| crystal | space group | case | functional | remark | E_form [eV/atom] |
|---|---|---|---|---|---|
| Al₂YLuO₆ | P4/mmm | - | DFT (PBE) | - | -3.14 |
| AlGaMn₂O₅ | P6₃/mmc | - | PBE+U | - | -2.29 |
| NbTaPdS₆ | - | 2D sheet | rVV10 | doubtful: it includes the strain energy of another functional's geometry | -0.77 |
| NbP (niobium phosphide) | Fm3̄m | - | DFT (PBEsol) | - | -0.70 |
| TaTi | Cmmm | - | DFT (PBEsol) | doubtful: it includes the strain energy of another functional's geometry | 0.07 |
| Mo₃W₄N₇ | P6̄m2 | ordered P6̄m2 structure with 14% unlike-atom pairs | PET-OMat-S (machine-learned potential) | - | -0.30 |
| Gd2SeP | R-3m | - | SevenNet-l3i5 (machine-learned potential) | - | -1.84 |
| In₃Au | P6₃/mmc | - | DFT-LDA | doubtful: it includes the strain energy of another functional's geometry | -0.02 |
| Pt₃InAgO₈ | R3m | - | PW91 | - | -0.68 |
| PNbAs₂I₂ | Imm2 | - | DFT (PBEsol) | - | -0.15 |
| AlGaInSb₃ | Cm | - | r2SCAN meta-GGA | - | -0.24 |
| LaPd2Ge2 | I4/mmm | - | DFT (PBEsol) | - | -0.89 |